Simulation summary

Formula, Symmetry, Method, Result
RbInSb (rubidium indium antimonide), "C2/m, no. 12", "the study of doping limits (r2SCAN+rVV10, against HSE06's band edges)", p-type doping limit above the valence-band top -0.94 eV; n-type doping limit below the conduction-band bottom -0.43 eV
Sr5Sn2P6, Pbam, "the study of doping limits (r2SCAN, against HSE06's band edges)", p-type doping limit above the valence-band top 0.25 eV; n-type doping limit below the conduction-band bottom -0.64 eV
B₂C₃N₆, "R3̄c, no. 167", "the study of doping limits (r2SCAN+rVV10, against HSE06's band edges)", p-type doping limit above the valence-band top 1.40 eV
KCN (potassium cyanide), "Pmmn, no. 59", "the study of doping limits (r2SCAN, against HSE06's band edges)", p-type doping limit above the valence-band top 4.57 eV; n-type doping limit below the conduction-band bottom 0.51 eV
Si₃O₆S, "P2₁, no. 4", "the study of doping limits (r2SCAN, against HSE06's band edges)", p-type doping limit above the valence-band top -0.73 eV; n-type doping limit below the conduction-band bottom 0.47 eV
InGaAs₂ (indium gallium arsenide), "P4̄2c, no. 112", "the study of doping limits (r2SCAN+rVV10, against HSE06's band edges)", p-type doping limit above the valence-band top -0.75 eV; n-type doping limit below the conduction-band bottom -0.80 eV
Al₂Si₆C₇O, "Pmc2₁, no. 26", "the study of doping limits (r2SCAN, against HSE06's band edges)", p-type doping limit above the valence-band top 0.17 eV; n-type doping limit below the conduction-band bottom 1.40 eV; lower doping limit 0.17 eV
MgTa₂O₆ (magnesium tantalate), "P4₂/mnm, no. 136", "the study of doping limits (r2SCAN, against HSE06's band edges)", p-type doping limit above the valence-band top 1.73 eV; n-type doping limit below the conduction-band bottom 0.13 eV
Na2TaNbTe4, P-6m2, "the study of doping limits (r2SCAN+rVV10, against HSE06's band edges)", p-type doping limit above the valence-band top -1.26 eV; n-type doping limit below the conduction-band bottom 1.01 eV
Y₃AsTe₃, "I4₁32, no. 214", "the study of doping limits (r2SCAN+rVV10, against HSE06's band edges)", p-type doping limit above the valence-band top 0.21 eV; n-type doping limit below the conduction-band bottom -1.14 eV
SnGe₇Si₂, "P2₁, no. 4", "the study of doping limits (r2SCAN, against HSE06's band edges)", p-type doping limit above the valence-band top -1.56 eV; n-type doping limit below the conduction-band bottom -0.67 eV
Hg₃₅CdO₃₅(O₃), "P1, no. 1", "the study of doping limits (r2SCAN, against HSE06's band edges)", p-type doping limit above the valence-band top 0.80 eV; n-type doping limit below the conduction-band bottom 1.06 eV; lower doping limit 0.80 eV
BaO (barium oxide), "F4̄3m, no. 216", "the study of doping limits (r2SCAN, against HSE06's band edges)", p-type doping limit above the valence-band top -0.07 eV; n-type doping limit below the conduction-band bottom -1.02 eV
CuGaAlO₂(PO₄), "Cc, no. 9", "the study of doping limits (r2SCAN, against HSE06's band edges)", p-type doping limit above the valence-band top -1.09 eV; n-type doping limit below the conduction-band bottom 1.56 eV
Ba3TiO5, P4/ncc, "the study of doping limits (r2SCAN, against HSE06's band edges)", p-type doping limit above the valence-band top 0.76 eV; n-type doping limit below the conduction-band bottom -0.02 eV
KCuP2S6, I4/mcm, "the study of doping limits (r2SCAN, against HSE06's band edges)", p-type doping limit above the valence-band top -0.06 eV; n-type doping limit below the conduction-band bottom 1.51 eV